r²SCAN+rVV10 gives the reaction Hf(NEtMe)4 → C12H31HfN4* + H* (by C-H scission; Hf(NEtMe)4 = tetrakis(ethylmethylamido)hafnium) at a full inhibitor layer of butanethiol (bound by BuSH → C4H9* + S* + ½ H2; 2.7 per nm²) on bare W(110) (1.48 nm² cell) (remark: the inhibitors move aside, over an unknown barrier) a reacting C-H distance at the transition state of 1.72 Å, a reacting H-W distance at the transition state of 1.98 Å and a reacting C-W distance at the transition state of 3.14 Å.